Calculated properties

## hexagonal ZrNbN2 in P63mc, #186, neutral H interstitial (H_i), 32-atom host supercell
PBEsol results
mean density of states in a window of roughly ±0.4 eV centred on E_F: 0.347 states/eV per atom

## Ba2In7Al in C222, Hg substituting for In (site 1 of 5), 1 in 21
MVS results
mean density of states in a window of roughly ±0.4 eV centred on E_F: 0.251 states/eV per atom

## Ru4IrCo5 in P3m1, Cu substituting for Co (site 1 of 5), 20% Cu
PBEsol results
mean density of states in a window of roughly ±0.4 eV centred on E_F: 0.951 states/eV per atom
near-E_F spin polarization: -21.65 %
M_tot per cell: 6.181 μB
maximum local spin moment: 1.702 μB

## trigonal Ti3CrAl2C2 in P3m1, #156, neutral Ti vacancy defect (Vac_Ti) (site 1 of 3), 32-atom host supercell
HSEsol results
mean density of states in a window of roughly ±0.4 eV centred on E_F: 0.311 states/eV per atom
near-E_F spin polarization: -4.02 %
maximum local spin moment: 1.985 μB